According to r2SCAN, PbPtO2 in #74 has a formation energy of -0.91 eV per atom.
According to r2SCAN, V3Ni2Pd2As4 in #6 has a formation energy of -0.45 eV per atom.